low-density amorphous InGaZnO₄ (5.53 g/cm³), H atom (neighbours Zn at 1.69 Å (which has 2 O), Zn at 1.71 Å (3 O); nearest O at 2.82 and 3.01 Å) at an O vacancy holding two H (charge 0; as two H on metals; the missing O was bonded to 1 Ga and 2 Zn; nearest metals Zn at 1.7 Å, Ga at 2.2 Å, Zn at 2.6 Å, Zn at 3.3 Å and Ga at 3.7 Å) by r²SCAN (remark: such values missed their lab check, which had only other elements; a learned potential made the glass; includes a lasting rearrangement of the glass) => C_Q(²H) 0.054 MHz, EFG tensor asymmetry 0.49
HfN (Fm-3m), F migration by the interstitial mechanism, at the highest saddle for diffusion in three dimensions, F next to 2 Hf and 2 N by r²SCAN => lower F vibrational frequency ħω normal to the jump path in a rigid host lattice 68 meV, higher vibrational energy ħω of F perpendicular to the migration path (host atoms fixed) 88 meV